Simulation summary

Compound  Space group  System  Method  Remark  Result
Li7Pb2  No. 164  r2SCAN structure  LAK + Boltzmann transport with a constant relaxation time  the same calculation in r2SCAN missed its lab check on Hall coefficients for a constant mean free path; so anisotropic that a polycrystal's value can lie far from the mean  295 K ordinary Hall coeff. (low field, B along a, − for electrons, + for holes) 7.71 ×10⁻¹⁰ m³/C; 295 K low-field ordinary Hall coefficient (B along c, electrons negative, holes positive) 9.26 ×10⁻¹⁰ m³/C; direction-averaged ordinary low-field Hall coefficient RH at 295 K (negative for electrons) 8.22 ×10⁻¹⁰ m³/C
zincite (ZnO)  -  P on the Zn site, charge +3, C3v symmetry, local vibrational mode: the highest of 3 found about its light atoms, 2-fold degenerate  DFT (r2SCAN)  its lab check passed, but had no case like this; further local modes may be missing  wave number within the harmonic approximation 938 cm^-1; harmonic mode frequency computed with fewer finite displacements for comparison across exchange-correlation functionals 940 cm^-1